Simulation summary

[r2SCAN meta-GGA] trigonal Ta2CN in P-3m1, #164: calculated density = 14.78 g cm⁻³, average nearest-neighbor distance = 2.196 Å, length of lattice vector a = 3.024 Å, c-axis lattice parameter = 16.51 Å, average nearest-neighbor distance at the 6-coordinate Ta site = 2.223 Å
[DFT (PBEsol)] tetragonal Al3Cu2Au in P4/mmm, #123: V/N = 14.1 A^3/atom
[DFT (PBEsol)] tetragonal CdCs2GeTe4 in I-42m, #121: mh* (harmonic average over directions) = 0.466 m_0
[r2SCAN meta-GGA] tetragonal ZnSeO4 in I4_1/a, #88, at the lattice parameters of ZnMoO4: me* = 0.28 m_0